With SOGGA, we obtain for Al1 In1 O8 W2 (Cm) a ΔH$_{mix}$ relative to WAlO$_4$ (C2/m) and WInO$_4$ (C2/m) of 16.47 meV/atom.